* YIr4B4 (P42/n): GGA-PBE net magnetic moment μ 0.00 μ_B/atom
* cubic Ba2OsO6 (No. 225): GGA-PBE net magnetic moment μ 0.00 μ_B/atom
* cubic K2TlSb (No. 225): r2SCAN+rVV10 net magnetic moment μ 0.00 μ_B/atom
* FeCrO3 (R3c): PBE+U net magnetic moment μ 0.00 μ_B/atom
* CsTlTiO3 (Cmcm): HSEsol net magnetic moment μ 0.00 μ_B/atom
* tetragonal Ba2RhIrN2 (No. 139): r2SCAN+rVV10 net magnetic moment μ 0.00 μ_B/atom
* monoclinic As4S4·2H2O (No. 5): r2SCAN+D4 net magnetic moment μ 0.00 μ_B/atom
* hexagonal Yb5Ge3 (No. 193): r²SCAN (remark: the magnetic order is undecided) net magnetic moment μ 0.22 μ_B/atom
* inverse perovskite LiSrF3: r2SCAN0 net magnetic moment μ 0.00 μ_B/atom
* cubic LiSmSe2 (No. 227): GGA-PBE (remark: 4f moments left out) net magnetic moment μ 0.00 μ_B/atom
* tetragonal Ra6Ni2O9 (No. 87): r2SCAN+U net magnetic moment μ 0.00 μ_B/atom
* tetragonal LuOF (No. 129): HSE net magnetic moment μ 0.00 μ_B/atom
* triclinic Si2O3(OH)2·3H2O (No. 1): r²SCAN net magnetic moment μ 0.00 μ_B/atom
* Ti2NiP2 (Pmn21): r²SCAN net magnetic moment μ 0.00 μ_B/atom
* orthorhombic ScNbBO (No. 59): GGA-PBE net magnetic moment μ 0.00 μ_B/atom
* heazlewoodite (Ni3S2): GGA-PBE net magnetic moment μ 0.00 μ_B/atom
* tetragonal Fr2RbCdF5 (No. 123): r²SCAN net magnetic moment μ 0.00 μ_B/atom
* tetragonal Ag3W4O13 (No. 139): r²SCAN net magnetic moment μ 0.00 μ_B/atom
* monoclinic U3Ir4Ge4 (No. 8): r²SCAN net magnetic moment μ 0.03 μ_B/atom
* monoclinic AgAuF8 (No. 12): GGA-PBE net magnetic moment μ 0.20 μ_B/atom
* tetragonal PaPdPtZn (No. 129): r²SCAN net magnetic moment μ 0.00 μ_B/atom
* monoclinic BaBiRuO5 (No. 15): r²SCAN net magnetic moment μ 0.00 μ_B/atom
* Mo5O14Cl2 (Cm): r2SCAN+rVV10 net magnetic moment μ 0.00 μ_B/atom
* defect pyrochlore CsTaTeO6 (No. 74): r²SCAN net magnetic moment μ 0.00 μ_B/atom
* Nb6Ni16Si7 (Fm-3m): r²SCAN net magnetic moment μ 0.00 μ_B/atom
* Ca5Pd2N6 (I4/mmm): GGA-PBE net magnetic moment μ 0.00 μ_B/atom
* tetragonal MnNi3H2 (No. 123): r²SCAN net magnetic moment μ 0.85 μ_B/atom
* orthorhombic FeBrCl2 (No. 58): r2SCAN+U+rVV10 net magnetic moment μ 0.00 μ_B/atom
* rhombohedral U5CN3 (No. 160): r²SCAN (remark: the magnetic order is undecided) net magnetic moment μ 0.00 μ_B/atom
* RbY2Cl7 (Cmmm): r²SCAN net magnetic moment μ 0.00 μ_B/atom
* rhombohedral Sc3B2H4 (No. 166): GGA-PBE net magnetic moment μ 0.00 μ_B/atom
* orthorhombic SiCl2 (No. 62): r2SCAN+rVV10 net magnetic moment μ 0.00 μ_B/atom